DFT results

formula  symmetry  theory  volume [Å³/atom]
YAlN2 (yttrium aluminum nitride)  P4/nmm  HSE06 hybrid DFT  11.8